{"compound": "pyrite-type platinum dioxide", "system": "+2.4% (111) biaxial strain, out-of-plane dimension fixed", "method": "MACE-MPA-0 (machine-learned potential)", "energy relative to the unstrained cell [meV/atom]": 16.82, "mean in-plane stress, positive in tension [GPa]": 10.35}
{"compound": "B6NP4As", "space_group": "P3m1", "system": "under 10 GPa", "method": "r2SCAN0", "theoretical band gap [eV]": 1.93}
{"compound": "Ru5Nb3Ti2", "space_group": "P4/mmm", "system": "under 2.5 GPa", "method": "HSE06", "theoretical band gap [eV]": 0.00}
{"compound": "Ru3Ir", "space_group": "Pmm2", "method": "PBEsol", "density of states within about 0.2 eV of the Fermi level [states/eV per atom]": 0.789, "mean Fermi velocity [10⁵ m/s]": 5.931}
{"compound": "silver indium telluride (AgInTe2)", "space_group": "P2_1", "method": "HSE06", "theoretical band gap [eV]": 0.69, "lab value": "AgInTe2 (I-42d): band gap = 1.0 eV"}
{"compound": "PtPdV", "space_group": "Fmm2", "method": "HSE06", "remark": "doubtful: it includes the strain energy of another functional's geometry", "formation energy [eV/atom]": -0.51}
{"compound": "MgCdSe2", "space_group": "P-4m2", "method": "PBEsol", "electron effective mass [m_e]": 0.13}
{"compound": "InAg2LaO2Se2", "space_group": "P4mm", "method": "LAK", "theoretical band gap [eV]": 0.00}
{"compound": "Hg3S2Se", "space_group": "P6_3mc", "system": "(0001) plane strained biaxially by +2%", "method": "PBEsol", "energy relative to the unstrained cell [meV/atom]": 5.800, "mean in-plane stress, positive in tension [GPa]": 1.762}
{"compound": "lead orthogermanate (Pb2GeO4)", "space_group": "I4/mmm", "method": "LDA", "electron effective mass [m_e]": 0.26}
{"compound": "Ti2In2O7", "space_group": "C2/m", "system": "(001) plane strained biaxially by -1%", "method": "vdW-DF", "volume [Å³/atom]": 14.5}
{"compound": "NbTaN", "space_group": "P4/nmm", "method": "BEEF-vdW", "elastic constant C33 [GPa]": 367.4, "elastic constant C44 [GPa]": 91.29, "Poisson's ratio (Hill average)": 0.313, "longitudinal speed of sound in a polycrystal [km/s]": 5.747, "transverse speed of sound in a polycrystal [km/s]": 3.001, "elastic Debye temperature [K]": 422.0}